Within LAK on r²SCAN geometries, an O atom (bonded to 1 In and 2 Ga; to 2 In and 1 Ga without the defect; 1.85 Å from the defect) at an O vacancy holding one H (charge +1; as H on metal; the missing O was bonded to 1 In and 2 Ga; nearest metals Ga at 1.5 Å, Ga at 2.0 Å, In at 2.5 Å, In at 3.2 Å and Ga at 3.6 Å) in a-InGaZnO4 cooled at a rate of 3 × 10¹² K/s (remark: such values missed their lab check; a learned potential made the glass; includes a lasting rearrangement of the glass) is found to have an oxygen-17 quadrupolar coupling C_Q of 5.36 MHz.